Computed values

At the r2SCAN+rVV10 level, the band of the antisymmetric N-C stretch of CH3 bonded to N (mixed with the skeletal bend at Hf bonded to five N; 2 modes per cell) at the reacting site after the step N-H* + Hf(NMe2)4 → N-Hf(NMe2)3* + HNMe2 on AlN(10-10), with one NH2 on each top Al and one H on each top N (0.9 nm² cell) (remark: noisy force constants; the product may have lower forms) shows a Cartesian force constant between the bond's two atoms (along the bond) of 20.4 eV/Å² and a share of the named motion in the band of 60 %.